DFT results

At the DFT-r2SCAN level, Ba3SrPd4Te4 (C2) (+0.75% biaxial strain in the (010) plane) shows a calculated minimum direct band gap of 0.394 eV.
At the HSE06+D3 level, C12H14Cl2N2O8 (P-1) (at 1.5 GPa) shows a calculated minimum direct band gap of 4.772 eV.
According to CAM-B3LYP, Fr2TeCl6 (Fm-3m) has a calculated minimum direct band gap of 6.345 eV and a median optical transition energy of 12.24 eV.
According to PBE0@PBE, hexagonal Ge2Bi2Te5 (P-3m1) (-2.4% biaxial strain in the (0001) plane, other dimensions held) has a calculated minimum direct band gap of 1.406 eV.
At the rMS-RPBEl level, AlGa4NP4 (R3m) (-4.5% (0001) biaxial strain) (remark: doubtful: the gap is so narrow that the bands may be crossed or inverted) shows a calculated minimum direct band gap of 0.127 eV.
At the HSE06+D3 level, C2H12Ga2N2 (P21/c) (at 0.5 GPa) shows a calculated minimum direct band gap of 6.061 eV.
At the GW (G0W0 from PBE) level, a sheet of Ge2SeTe shows a calculated minimum direct band gap of 0.890 eV.
According to vdW-DF3-opt1, ordered Al0.8Ga0.2As (I-4) has a calculated minimum direct band gap of 1.544 eV.
At the HSEsol level, Sn2Pb3Se2Te3 (Imm2) shows a calculated minimum direct band gap of 0.242 eV.
At the optB88-vdW level, an atomically thin sheet of WMoS3Te shows a calculated minimum direct band gap of 1.416 eV.
At the RS-DDH level, Ga7N2P2As3 (Cm) shows a calculated minimum direct band gap of 0.869 eV.
At the TASK level, Sb2Se2Te (R-3m) (-2% uniaxial strain parallel to [0001]) shows a calculated minimum direct band gap of 0.912 eV.
At the HSE06+D3(BJ) level, C6H8In2O4 (P-1) shows a calculated minimum direct band gap of 4.695 eV.
According to DFT-HSE06, As2SnTeSe4 (P1) (at the lattice parameters of Sb2SnTeSe4) has a calculated minimum direct band gap of 1.748 eV.
According to r2SCAN+D3(BJ), C10H2Cl2O2S2 (P21/c) (at 8 GPa) has a calculated minimum direct band gap of 0.253 eV.
At the DFT-HSE06 level, Ga3AlP2As2 (Fmm2) (+1.5% biaxial strain in the (100) plane) shows a calculated minimum direct band gap of 1.986 eV, a strain energy E_s of 4.939 meV/atom and an avg. in-plane stress (+ = tension) of 2.530 GPa.
According to M08-SO, Rb2CuRhF6 (Fm-3m) has a calculated minimum direct band gap of 6.561 eV.
At the HISS level, C12H8AgN5O3 (C2) (at 2 GPa) shows a calculated minimum direct band gap of 3.596 eV.
According to HSEsol, NaLaTi2O6 (P4/mmm) has a calculated minimum direct band gap of 3.639 eV.
According to GW (G0W0 from HSE06), C2F6Te (P21/m) has a calculated minimum direct band gap of 5.652 eV.
According to HSE06+D3, C3H12GaN (R3m) (at 4 GPa) has a calculated minimum direct band gap of 6.953 eV.
According to DFT-HSE06, Mg3WN4 (C2/m) (+1% biaxial strain in the (001) plane) has a calculated minimum direct band gap of 3.829 eV, a harmonic average of the effective mass of holes over crystal directions of 0.824 m0, a strain energy E_s of 0.827 meV/atom and an avg. in-plane stress (+ = tension) of 1.125 GPa.
At the HSE06+D3 level, TiPt2S3Se3 (P3m1) (-0.8% biaxial strain in the (0001) plane) shows a calculated minimum direct band gap of 0.924 eV, a strain energy E_s of 1.430 meV/atom and an avg. in-plane stress (+ = tension) of -1.495 GPa.
According to HSE03, C11H7AuIN (P-1) (at 2 GPa) has a calculated minimum direct band gap of 3.009 eV.